Q: What does r2SCAN meta-GGA give for a C interstitial defect complexed with a substitutional N dopant in c-silicon (spin-polarized, total moment 1 μB at charge state 0 and 0 μB at charge state -1) (remark: such values missed their lab check)?
A: The FWHM at 0 K of the luminescence from hole capture by a centre of charge -1 is 0.16 eV.

Task: estimate the DD-r²SCAN result for Y on C's site in C [Fd-3m] (net spin 0 μB at charge +1 and 1 μB at charge 0) (remark: the spin is unsure; may be a broken-symmetry spin state; such values missed their lab check).
Answer: photoluminescence linewidth at 0 K for recombination of a conduction-band electron with the defect in charge state +1 0.27 eV and FWHM at 0 K of the luminescence from hole capture by a centre of charge 0 0.25 eV

Task: estimate the HISS result for an O atom occupying a C lattice site in 3C-silicon carbide [F-43m] (spin-polarized, total moment 0 μB at charge state +2 and 1 μB at charge state +1) (remark: such values missed their lab check).
Answer: FWHM at 0 K of the luminescence from hole capture by a centre of charge +1 0.27 eV

Q: What does HISS give for Al on Ga's site next to Fe on Ga's site in wurtzite GaN [P63mc] (net spin 5 μB at charge 0 and 4 μB at charge -1) (remark: such values missed their lab check)?
A: The photoluminescence linewidth at 0 K for recombination of a conduction-band electron with the defect in charge state 0 is 0.50 eV and the FWHM at 0 K of the luminescence from hole capture by a centre of charge -1 is 0.51 eV.

Task: estimate the HSE06 hybrid DFT result for a W atom occupying a Hf lattice site in HfO2 (hafnia) [Pca21] (spin-polarized, total moment 0 μB at charge state +2 and 1 μB at charge state +1) (remark: such values missed their lab check).
Answer: photoluminescence linewidth at 0 K for recombination of a conduction-band electron with the defect in charge state +2 0.52 eV and FWHM at 0 K of the luminescence from hole capture by a centre of charge +1 0.51 eV

Task: estimate the r2SCAN meta-GGA result for Zn on Ge's site in rutile GeO2 [P42/mnm] (net spin 1 μB at charge -1 and 0 μB at charge -2) (remark: such values missed their lab check).
Answer: photoluminescence linewidth at 0 K for recombination of a conduction-band electron with the defect in charge state -1 0.53 eV